We ran HSE on the neutral Sn vacancy in SnGeTe3 (P-31m) (30-atom cell, from the pure elements) (remark: doubtful: it includes the strain energy of another functional's geometry) and found that its formation energy is 1.61 eV. When neutral antisite Pb on the Si sublattice (site 4 of 5) in PbSi5Ge6 (P3m1) (36-atom cell, from the pure elements) is calculated with HSE (remark: doubtful: it includes the strain energy of another functional's geometry), the formation energy is 0.77 eV. We ran HSE on neutral antisite Ga on the Sn sublattice in Y6GaSn2 (P-62m) (27-atom cell, from the pure elements) (remark: doubtful: it includes the strain energy of another functional's geometry) and found that its formation energy is 0.79 eV. We ran r²SCAN+rVV10+SOC on a neutral Te-on-S antisite (site 2 of 2) in Mo3S3SeTe2 (Cm) (36-atom cell, from the pure elements) (remark: doubtful: it includes the strain energy of another functional's geometry) and found that its formation energy is 1.45 eV. We ran revTPSS on a neutral Cd interstitial in Cd3HgSe3Te (P3m1) (32-atom cell, from the pure elements) (remark: doubtful: it includes the strain energy of another functional's geometry) and found that its formation energy is 0.58 eV. We ran r²SCAN+rVV10 on neutral O in an interstitial position in Co2PtNi (P4/mmm) (32-atom cell, from the pure elements) and found that its formation energy is -1.02 eV. We ran GGA-PBEsol on neutral antisite Y on the Sc sublattice (site 4 of 5) in YSc5AlN7 (Cm) (28-atom cell, from the pure elements) and found that its formation energy is 0.93 eV. When neutral H in an interstitial position in Zr3Ni4Ge2Si2 (C2/m) (33-atom cell, from the pure elements) is calculated with r²SCAN, the formation energy is 0.69 eV. When the neutral Te vacancy in CsRbTe (P4/nmm) (24-atom cell, from the pure elements) is calculated with LDA (remark: doubtful: it includes the strain energy of another functional's geometry), the formation energy is 3.51 eV. When the neutral Zn vacancy in Pd2AgZn (Fm-3m) (32-atom cell, from the pure elements) is calculated with PET-OMAD-S (machine-learned potential), the formation energy is 2.61 eV. When the neutral Sb vacancy (site 2 of 2) in Al3PAsSb (C222) (72-atom cell, from the pure elements) is calculated with r²SCAN+rVV10 (remark: doubtful: it includes the strain energy of another functional's geometry), the formation energy is 2.48 eV. We ran r²SCAN+SOC on neutral antisite Rh on the Ir sublattice in Ti2IrRh9 (P4/mmm) (48-atom cell, from the pure elements) (remark: doubtful: it includes the strain energy of another functional's geometry) and found that its formation energy is 0.06 eV.